Calculated properties

- monoclinic hafnium oxide, S_O–Vac_O pair: HSE06 (remark: a level of S_O–v_O may be missing) metastable transition level above valence band (0/-1) 5.35 eV, metastable transition level below conduction band (0/-1) 0.33 eV, metastable transition level above valence band (-1/-2) 5.35 eV, metastable transition level below conduction band (-1/-2) 0.34 eV